r²SCAN gives a (111)-oriented surface of LiCaPtSn (F-43m, cubic) an E_surf of 0.64 J m⁻².

r²SCAN gives a (001)-oriented surface of Ba2Y2Pd3Pt (Pmm2, orthorhombic) an E_surf of 0.21 J m⁻².

PBE gives a (001)-oriented surface of KCaAl6Si2 (P4/mmm, tetragonal) (another cut) an E_surf of 0.43 J m⁻².

r²SCAN gives a (101)-oriented surface of AcRuSi3 (I4mm, tetragonal) an E_surf of 1.47 J m⁻².